Calculated properties

According to r²SCAN+rVV10, the (110) surface plane of orthorhombic Ag2 Se2 Sn1 Te1 (space group Cmc2₁) (outermost layer a half layer of Se, subsurface Ag, from the bulk band edges) has an electron affinity of 5.16 eV.
At the HSE06 level, the (102) surface plane of tetragonal Ba1 Co1 Nd2 S5 (space group I4/mcm) (outermost layer Nd, subsurface S, from the bulk band edges) (remark: 4f levels left out) shows an electron affinity of 3.22 eV.
According to r2SCAN, the (10-11) surface of Ba3Lu4O9 (space group R3) (ending in 2 O over Ba, from the bulk band edges) has an electron affinity of 1.54 eV.
According to HSE06, the (211) surface plane of cubic Al4 Mn3 O12 Y1 (space group Im3̄) (outermost layer O, subsurface YAl (out of YMnAl₂), O, O and O, from the bulk band edges) has an electron affinity of 2.80 eV.